[HSE06 on r2SCAN geometries] a-Ga-Zn-O (cation ratio Ga:Zn = 2:1), O atom (bonded to 2 Ga and 1 Zn; 2.78 Å from the defect) at an O vacancy holding two H (charge +2; as one H on metal and a hydroxyl; the missing O was bonded to 2 Ga and 1 Zn; nearest metals Zn at 1.7 Å, Ga at 1.8 Å, Ga at 3.1 Å, Ga at 3.3 Å and Ga at 3.3 Å) (remark: such values missed their lab check; a learned potential made the glass; includes a lasting rearrangement of the glass): ¹⁷O quadrupole coupling constant (C_Q) = 6.06 MHz
[LAK on r2SCAN geometries] a-Ga-Zn-O (cation ratio Ga:Zn = 1:2), O atom (bonded to 1 Ga and 3 Zn; 3.27 Å from the defect) at interstitial H (charge -1; as a hydroxyl; nearest metals Zn at 2.4 Å, Zn at 2.4 Å, Ga at 2.5 Å, Zn at 2.9 Å and Zn at 3.1 Å) (remark: such values missed their lab check; a learned potential made the glass; metals trap two of the electrons, and in HSE06 such forms are almost never as stable as charge +1; includes a lasting rearrangement of the glass): ¹⁷O quadrupole coupling constant (C_Q) = -2.72 MHz
[HSE06 on r2SCAN geometries] amorphous indium gallium zinc oxide with an atomic ratio of In:Ga:Zn = 5:1:3, O atom (of a hydroxyl; neighbours Zn at 2.15 Å (which has 4 O), In at 2.22 Å (6 O), Zn at 2.33 Å (5 O); H at 0.968 Å; 0.97 Å from the defect) at interstitial H (charge -1; as a hydroxyl; nearest metals Zn at 2.5 Å, Zn at 2.8 Å, In at 2.8 Å, In at 2.8 Å and Zn at 2.8 Å) (remark: such values missed their lab check; a learned potential made the glass; it may ionize in a larger cell; metals trap two of the electrons, and in HSE06 such forms are almost never as stable as charge +1; includes a lasting rearrangement of the glass): ¹⁷O quadrupole coupling constant (C_Q) = -7.15 MHz, asymmetry η_Q of the quadrupole coupling tensor = 0.06
[LAK on r2SCAN geometries] amorphous In-Ga-Zn oxide (In:Ga:Zn = 3:1:1), O atom (bonded to 2 In and 2 Zn; 1.64 Å from the defect) at an O vacancy holding two H (charge +2; as one H on metal and a hydroxyl; the missing O was bonded to 3 In and 1 Zn; nearest metals In at 2.1 Å, In at 2.2 Å, Zn at 2.7 Å, In at 2.7 Å and Zn at 2.9 Å) (remark: such values missed their lab check; a learned potential made the glass): ¹⁷O quadrupole coupling constant (C_Q) = -2.75 MHz